First-principles data

monoclinic Sr₂IrNbO₆ (P2₁/m, no. 11) by HSE -> theoretical min. direct gap 1.90 eV, theoretical energy gap including spin-orbit interaction 1.70 eV, theoretical direct band gap with SOC 1.74 eV
tetragonal La₃CrN₅ (I4/mcm, no. 140) by HSE -> theoretical min. direct gap 1.29 eV, theoretical energy gap including spin-orbit interaction 1.21 eV
monoclinic Li₂ScNpSe₄ (P2/m, no. 10) by HSE -> theoretical min. direct gap 1.08 eV
ZnAuF6 (P21/c) by HSE -> theoretical min. direct gap 2.11 eV, theoretical energy gap including spin-orbit interaction 2.08 eV
triclinic KCuPd₂F₈ (P-1, no. 2) by HSE -> theoretical min. direct gap 1.96 eV
HfRuIrGa (F-43m) by HSE -> theoretical min. direct gap 0.19 eV, theoretical energy gap including spin-orbit interaction 0.07 eV, theoretical direct band gap with SOC 0.13 eV
trigonal CsPbHoBr₆ (P312, no. 149) by HSE (remark: 4f levels left out) -> theoretical min. direct gap 4.89 eV
monoclinic PbP₇ (P2₁/c, no. 14) by HSE -> theoretical min. direct gap 1.70 eV, theoretical energy gap including spin-orbit interaction 1.21 eV, theoretical direct band gap with SOC 1.54 eV
orthorhombic BaLa₂FeN₄ (Cmcm, no. 63) by HSE -> theoretical min. direct gap 0.72 eV
Mn3Fe5O12 (P1) by HSE -> theoretical min. direct gap 2.24 eV
BaLaCuSeS2 (Cmcm) by HSE -> theoretical min. direct gap 2.32 eV, theoretical energy gap including spin-orbit interaction 2.15 eV
KNaIrCl6 (P-31c) by HSE -> theoretical min. direct gap 1.41 eV
monoclinic NaB₃SeO₇ (P2₁/c, no. 14) by r²SCAN -> theoretical min. direct gap 5.02 eV
Cs2CdGeS4 (Fddd) by HSE -> theoretical min. direct gap 3.78 eV, theoretical energy gap including spin-orbit interaction 3.64 eV
TlAgNpS3 (Cmcm) by HSE -> theoretical min. direct gap 1.97 eV
triclinic KSn₂VF₈ (P-1, no. 2) by r2SCAN+U+rVV10 -> theoretical min. direct gap 1.88 eV, theoretical energy gap including spin-orbit interaction 1.84 eV